The (103) surface of Ti2HfN2 in Immm was studied in r2SCAN meta-GGA, where its surface energy σ equals 1.82 J/m².
The (102) surface of ordered In0.5Ga0.5As in P-42c was studied in r2SCAN+rVV10, where its surface energy σ equals 0.75 J/m².
The (101) surface of ordered In0.5Al0.5Sb in I-42d was studied in r2SCAN meta-GGA, where its surface energy σ equals 0.65 J/m².
Within r2SCAN+rVV10, the (21-31) surface of AgCsTe in R-3 (remark: perhaps lowered by a distortion) is found to have a surface energy σ of 0.27 J/m².
The (111) surface of ordered HfGa0.5Al0.5 in Amm2 was studied in r2SCAN meta-GGA, where its surface energy σ equals 1.81 J/m².
Within r2SCAN meta-GGA, the (013) surface of Al2Ag6Mg in Immm is found to have a surface energy σ of 0.99 J/m².
Within r2SCAN meta-GGA, the (21-30) surface of stillwellite-type BaBAsO5 is found to have a surface energy σ of 0.59 J/m².
The (100) surface of Rh2AgF7 in Imma was studied in r2SCAN meta-GGA (remark: perhaps lowered by a distortion), where its surface energy σ equals 0.74 J/m².
Within r2SCAN meta-GGA, the (001) surface of Zr2Ru5Ga2 in Cmcm is found to have a surface energy σ of 2.03 J/m².
The (100) surface of BaSrF4 in P4/mmm was studied in r2SCAN meta-GGA, where its surface energy σ equals 0.48 J/m².
The (20-1) surface of OsNbTi4 in C2/m was studied in r2SCAN meta-GGA, where its surface energy σ equals 2.20 J/m².
The (100) surface of BaHgCd2GeS6 in Cc was studied in r2SCAN meta-GGA, where its surface energy σ equals 0.31 J/m².
Within r2SCAN meta-GGA, the (100) surface of calcium scandium oxide (CaSc2O4) in Pnma is found to have a surface energy σ of 1.33 J/m².
The (0001) surface of Tc2Mo2Ti2Sc in R-3m was studied in r2SCAN meta-GGA, where its surface energy σ equals 2.47 J/m².
Within r2SCAN meta-GGA, the (221) surface of AlZr3 in Pm-3n is found to have a surface energy σ of 1.79 J/m².
Within r2SCAN meta-GGA, the (11-20) surface of InNiTb in P-62m (nonmagnetic calculation) is found to have a surface energy σ of 1.35 J/m².